Calculated properties

Q: What does DFT-r2SCAN give for ErFeC2 (Amm2)?
A: The avg. Bader vol. (Er) is 13.8 Å3, the avg. Bader vol. (Fe) is 12.1 Å3 and the avg. Bader vol. (C) is 11.0 Å3.

Q: What does r²SCAN+rVV10 give for ThHTeBr (R3m)?
A: The average Bader charge of Th is 2.14 e, the average Bader charge of H is -0.61 e, the average Bader charge of Te is -0.88 e and the average Bader charge of Br is -0.66 e.

Q: What does r²SCAN+rVV10 give for C10H17N3O4 (P21)?
A: The CBM effective mass is 9.50 m₀.

Q: What does r²SCAN+rVV10 give for Fr2NaAt (P4/mmm)?
A: The N(E_F) with SOC is 0.32 per eV per atom.

Task: estimate the DFT-r2SCAN result for cesium bisulfate (P21/c).
Answer: second-order elastic constant C11 39.4 GPa, second-order elastic constant C12 12.3 GPa, second-order elastic constant C13 11.1 GPa, second-order elastic constant C22 32.4 GPa, second-order elastic constant C23 14.6 GPa and second-order elastic constant C33 23.8 GPa

Task: estimate the DFT-r2SCAN result for Ti3AuN (Cmcm).
Answer: bare intraband plasma frequency ħω_p 3.06 eV, unscreened plasma energy (minimum over polarisation directions) 2.09 eV, lowest plasmon energy 14.18 eV, −ε_1/ε_2 at 633 nm 0.04, absorptance averaged over the solar spectrum in the opaque limit 44 % and T_vis of a 10 nm film 23 %

Task: estimate the DFT-r2SCAN result for Pt2PdIn (I-4m2).
Answer: N(E_F) with SOC 0.58 per eV per atom

Task: estimate the DFT-r2SCAN result for Zr3Mn (Immm).
Answer: free-carrier plasma frequency 2.95 eV, root mean square (RMS) electron velocity on the Fermi surface 2.73 ×10⁵ m/s, ρ_0λ product 16.9 ×10⁻¹⁶ Ω m², lowest plasma frequency ω_p 2.49 eV, largest principal value of ω_p 3.22 eV and ρλ product along the best axis 13.8 ×10⁻¹⁶ Ω m²